Calculated properties

crystal	symmetry	case	method	remark	result
clean (100)-oriented TiN surface	-	reaction Si(nPr)(OMe)3 → C6H15O3Si* + H* (by C-H scission, with the H going to the surface's N; Si(nPr)(OMe)3 = trimethoxy(propyl)silane), in-plane cell area 1.16 nm²	r2SCAN+rVV10	crowded by its periodic images	H-N distance at the transition state (a bond that the reaction forms) 1.24 Å; C-H distance at the transition state (a bond that the reaction breaks) 1.61 Å; lower bound on the transition state's imaginary frequency 1149 cm-1
Mo(NtBu)2(NMe2)2 adsorbed on Si(100)-(2×1), with one OH and one H on each dimer, and every OH on the same side of the row	-	coverage 0.42 per nm², intact	HSE06-D3//r2SCAN+rVV10	not checked against measurements; at best metastable, as a reacted form is lower in r2SCAN+rVV10	adsorption energy (negative if bound) -1.07 eV
amorphous Al$_2$O$_3$ surface with an OH density of 7.2 nm⁻²	-	reaction [C2H3O2]* + MoOCl4 → Cl* + [C2H3O2]MoOCl3* at a full inhibitor layer of acetic acid (bound by AcOH + OH* → C2H3O2* + H2O; 5.4 per nm²), 1.11 nm² slab cell, gas phase at 10 Pa	transition-state theory on r2SCAN+rVV10	not checked against measurements; an unconfirmed saddle; one patch of a glass that a learned potential made; other bonds change too; the product can fall back, so it assumes a further step that takes 1 s; the reference layer relaxed to a lower form; the slab has a lower form; with estimated vibrations	log10 of the net rate per site in s⁻¹, ignoring competing reactions (250 °C) -17.3; log10 of the net rate per site in s⁻¹, ignoring competing reactions (400 °C) -16.5; log10 of the net rate per site in s⁻¹, ignoring competing reactions (550 °C) -15.9
MoO$_2$Cl$_2$ adsorption complex on clean Mo(110)	-	molecular adsorption, coverage 0.89 nm⁻²	r2SCAN+rVV10	partly dissociated, with a bond stretched by over 18%; at best metastable, as a reacted form is lower in r2SCAN+rVV10	deformation energy of the surface 0.99 eV; deformation energy of the adsorbate 8.82 eV; interaction energy of the deformed adsorbate and surface -14.87 eV; nonlocal dispersion term of the adsorption energy -0.72 eV; zero-point energy change on adsorption -0.02 eV; highest harmonic wavenumber of the adsorbate 593 cm-1
AlH(CH$_3$)$_2$Cl adsorbate on RuAl(100), Al-terminated	-	-	RPBE//rev-vdW-DF2	the same calculation in rev-vdW-DF2 missed its lab check	formation energy (against Al(s), CH4(g), HCl(g) and H2(g)) -0.99 eV
As2Se3	C2/m	Ge on As's site, on the 4i site with 6 Se neighbours at a mean 2.68 Å	r2SCAN+rVV10 with HSE06 band edges	a charge may not be stable; this method missed its lab check	transition level above valence band (+1/0) 0.35 eV; transition level below conduction band (+1/0) 0.71 eV; transition level above valence band (0/-1) 0.50 eV; transition level below conduction band (0/-1) 0.56 eV
bare Cu(100) surface	-	ordered monolayer of the thiol C11H24S (R-SH → RS* + ½ H2, R = undecyl)	BEEF-vdW on rev-vdW-DF2 geometries	this kind of calculation missed its lab check; without the metal adatoms that real thiolates bind	packing density with the lowest energy per molecule (out of 3.94, 4.51 and 5.26) 4.51 molecules/nm²
the gas-phase dissociative ionization e⁻ + GeEt2Cl2 → GeEtCl2⁺ + C2H5 + 2 e⁻	-	-	B2GP-PLYP-D3(BJ)//ωB97X-D3(BJ)	not checked against measurements	thermochemical threshold energy at 0 K 10.71 eV
amorphous In-Zn-O with In:Zn = 5:1	-	O atom (bonded to 3 In at 2.08 to 2.17 Å), pristine structure from quench run 1	DFT-r2SCAN	such values missed their lab check; a learned potential made the glass	quadrupole coupling C_Q of ¹⁷O 3.61 MHz; field-gradient asymmetry η 0.77
aqueous [Pd(C3H4N2)(OH)(H2O)2]⁺	-	square planar, singlet, ligand bound by 1 ring N, protonated at ring N; ligand, in any protonation state: pyrazole	ωB97M-V/SMD//B3LYP-D4 with no outer waters	-	intrinsic atomic orbital charge on Pd 0.97 e; intrinsic atomic orbital charge on the pyrazole ligand 0.26 e; mean intrinsic atomic orbital charge per water ligand 0.16 e; intrinsic atomic orbital charge on the hydroxide ligand -0.56 e; intrinsic atomic orbital charge on the most positive H 0.446 e
fluorite-type CoSi2	Fm-3m	Mo on Co's site next to a vacancy of Co, in the lowest form on its migration path	DFT-r2SCAN	not checked against measurements	lowest principal value of the elastic dipole (positive if it expands the crystal) 4.3 eV; middle principal value of the elastic dipole (positive if it expands the crystal) 9.1 eV; highest principal value of the elastic dipole (positive if it expands the crystal) 9.6 eV
fcc Ir(110) surface with one C adatom per surface cell	-	simulation cell covering 125 Å² of surface	DFT-r2SCAN	-	mean Ir-C bond length between added atoms and the substrate 2.02 Å
NH$_2$/NH-terminated β-Si$_3$N$_4$(0001) (6.0 NH$_2$ nm⁻², 6.0 NH nm⁻²)	-	band of the less bonded N-H stretch of hydrogen-bonded NH2 bonded to Si (one mode per cell) at the reacting site after the step N-H* + Hf(NMe2)4 → N-Hf(NMe2)3* + HNMe2, 1.5 nm² per periodic cell	DFT-PBEsol	not checked against measurements; the product may have lower forms; rough, from few k-points	infrared intensity (per cell, summed over both in-plane directions) 340 km/mol
the gas-phase ligand exchange Al(CH3)2Cl + BH3 → AlH(CH3)Cl + BH2CH3	-	-	ωB97X-D3(BJ)	-	Al-C distance (reacting bond in the first reactant) 1.94 Å; Al-C Mayer bond order (reacting bond in the first reactant) 1.10; Hirshfeld charge on the Al in the first reactant 0.58 e; B-H distance (reacting bond in the second reactant) 1.20 Å; B-H Mayer bond order (reacting bond in the second reactant) 0.98; Hirshfeld charge on the B in the second reactant 0.18 e
anatase-phase TiO$_2$ in which cerium replaces 1 of the titanium atoms in 8 formula units	-	at zero stress	HSE06 on r2SCAN+rVV10 geometries	the same calculation in r2SCAN+rVV10 missed its lab check; these methods wrongly put other TiO2 phases below rutile	energy relative to the rutile phase -96.0 meV per formula unit
Zr(NMe2)4 adsorbed on amorphous SiO2 with 4.1 OH per nm²	-	coverage 0.69 per nm², intact	r2SCAN+rVV10	one small patch, and a learned potential made the glass; the surface is metastable, as it has a lower form; at best metastable, as a reacted form is lower in r2SCAN+rVV10	shortest bond from adsorbate Zr to surface O 2.51 Å; shortest bond from adsorbate N to surface Si 1.93 Å; largest change in Zr-N bond length on adsorption 0.258 Å; largest change in C-N bond length on adsorption 0.030 Å; largest change in C-H bond length on adsorption -0.010 Å
amorphous multicomponent oxide with In, Ga and Zn cations in a mole ratio of 2:1:2	-	O atom (bonded to 2 In, 1 Ga and 1 Zn; 3.57 Å from the defect) at an O vacancy (charge +2; the missing O was bonded to 2 In and 2 Zn; nearest metals Zn at 1.8 Å, In at 2.3 Å, Zn at 2.9 Å, In at 2.9 Å and Zn at 3.2 Å)	HSE06 on r2SCAN geometries	such values missed their lab check; a learned potential made the glass	quadrupole coupling C_Q of ¹⁷O -3.88 MHz
Heusler Rh$_2$CuSn	Fm$\bar{3}$m	-	DFT-PBEsol	not checked against measurements	squared Drude plasma energy 25.0 eV²
germanium (Ge)	-	interstitial K (K$_{\mathrm{i}}$)	HSE06 + a hydrogenic model with r2SCAN's band mass	an unsure finite-size correction; a lower state may be missing; spin-orbit coupling matters here, and is left out; too shallow, from the light mass at Γ; this method missed its lab check	transition level above valence band (+1/0) 0.76 eV; transition level below conduction band (+1/0) 0.00 eV
clean Ru(0001) surface	-	(1-ethyl-1,4-cyclohexadiene)(ethylbenzene)ruthenium adsorbed on a full inhibitor layer of bis(dimethylamino)dimethylsilane (bound by SiMe2(NMe2)2 → SiC6H17N2* + ½ H2; 1.9 per nm²), less one molecule per cell,, in-plane cell area 1.57 nm²	r2SCAN+rVV10	-	shortest distance from the molecule's C to the surface's Ru 2.20 Å; height of the precursor's Ru above the undisturbed layer's top heavy atom -0.7 Å; net Bader charge of the adsorbed molecule -0.63 e
Mg + Sn system (two neutral atoms in free space)	-	lowest electronic state found, positive when Sn carries the partial positive charge	scalar-relativistic r2SCAN	-	dipole moment (0.5 Å apart) 1.65 D; dipole moment (0.6 Å apart) 2.10 D; dipole moment (0.7 Å apart) 0.86 D; dipole moment (0.8 Å apart) 0.53 D; dipole moment (0.9 Å apart) -0.64 D; dipole moment (1 Å apart) -0.73 D
diamond (carbon)	-	Zn on a lattice site (Zn$_{\mathrm{C}}$), lowest-energy configuration for each charge state	DFT-HSE06	-	relaxation volume (charge -2, Fermi level at the valence band top) 10.5 Å³; relaxation volume (charge -2, Fermi level at the conduction band bottom) 8.8 Å³; slope of the formation energy with tensile biaxial strain in the (001) plane (charge -2, Fermi level at the valence band top) -544 meV/%; slope of the formation energy with tensile strain under uniaxial stress along [110] (charge -2, Fermi level at the valence band top) -269 meV/%
m-hafnia	-	hafnium–oxygen divacancy (V$_{\mathrm{Hf}}$–V$_{\mathrm{O}}$), charge -1, spin 1/2, on the O site with 3 Hf at a mean 2.08 Å, about C1 symmetry, nucleus: O with 2 Hf at 2.12 to 2.19 Å, with the most spin	DFT-HSE06	this charge is never the stable one	principal ¹⁷O hyperfine value (smallest in size) 83.6 MHz; principal ¹⁷O hyperfine value (middle in size) 84.9 MHz; principal ¹⁷O hyperfine value (largest in size) -303 MHz; core-polarization part of the isotropic ¹⁷O hyperfine coupling 110 MHz
amorphous InGaZnO4 of low density (5.24 g/cm³)	-	Ga atom (bonded to 4 O; 3.96 Å from the defect) at interstitial H (charge -1; as H on metal; nearest metals In at 1.8 Å, In at 1.9 Å, Zn at 2.6 Å, Ga at 2.8 Å and In at 3.4 Å)	DFT-r2SCAN	not checked against measurements; a learned potential made the glass; usually not the lowest form at this charge; includes a lasting rearrangement of the glass; without the cell's charged background, about 0.2 eV higher per unit of positive charge; with the core hole its sign may differ	initial-state Ga 1s binding-energy shift (relative to its element's mean in the defect-free film) -0.42 eV; initial-state Ga 1s binding-energy shift (relative to the same atom without the defect) -0.08 eV